DFT results

TiAl(101) on a BeAl2O4(101) (olivine type) substrate was studied in r²SCAN+rVV10 (remark: this method failed a lab check: a work of adhesion's change between two substrates), where its interfacial work of separation equals 2.03 J m-2, its W_adh (upper limit 2 × metal surface energy) equals 2.03 J m-2 and its θ_c equals 90 °.